{"formula": "SnCa2O2Se2", "sg": "No. 12", "xc": "r2SCAN", "wavenumber of the most intense infrared band [cm-1]": 370, "intensity of the strongest infrared line [km/mol]": 1037, "combined IR intensity of all vibrational modes [km/mol]": 4316, "max. polar LO freq. [cm-1]": 632}
{"formula": "GaMnMgO4", "sg": "No. 91", "xc": "r2SCAN+U and HSE06", "wavenumber of the most intense infrared band [cm-1]": 490, "intensity of the strongest infrared line [km/mol]": 1782, "combined IR intensity of all vibrational modes [km/mol]": 4747, "max. polar LO freq. [cm-1]": 763}
{"formula": "GaZn2AgS4", "sg": "No. 121", "xc": "r2SCAN", "wavenumber of the most intense infrared band [cm-1]": 287, "intensity of the strongest infrared line [km/mol]": 851, "combined IR intensity of all vibrational modes [km/mol]": 2165, "max. polar LO freq. [cm-1]": 387}
{"formula": "C4H12Cu3Mo2N2O10", "sg": "No. 2", "xc": "r2SCAN+U+rVV10 and HSE06", "wavenumber of the most intense infrared band [cm-1]": 732, "intensity of the strongest infrared line [km/mol]": 2946, "combined IR intensity of all vibrational modes [km/mol]": 12779, "max. polar LO freq. [cm-1]": 3569}
{"formula": "RhYLa2O6", "sg": "No. 14", "xc": "r2SCAN", "wavenumber of the most intense infrared band [cm-1]": 491, "intensity of the strongest infrared line [km/mol]": 1270, "combined IR intensity of all vibrational modes [km/mol]": 8907, "max. polar LO freq. [cm-1]": 635}
{"formula": "KGdTe4", "sg": "P4/nbm", "xc": "r2SCAN+rVV10 and PBEsol", "wavenumber of the most intense infrared band [cm-1]": 126, "intensity of the strongest infrared line [km/mol]": 390, "combined IR intensity of all vibrational modes [km/mol]": 542, "max. polar LO freq. [cm-1]": 170}
{"formula": "BaCu2Si2O7", "sg": "Pnma", "xc": "r2SCAN and HSE06", "wavenumber of the most intense infrared band [cm-1]": 951, "intensity of the strongest infrared line [km/mol]": 1056, "combined IR intensity of all vibrational modes [km/mol]": 7418, "max. polar LO freq. [cm-1]": 1035}
{"formula": "orthorhombic CrTbO3", "xc": "r2SCAN+U and HSE06", "wavenumber of the most intense infrared band [cm-1]": 404, "intensity of the strongest infrared line [km/mol]": 674, "combined IR intensity of all vibrational modes [km/mol]": 4426, "max. polar LO freq. [cm-1]": 722}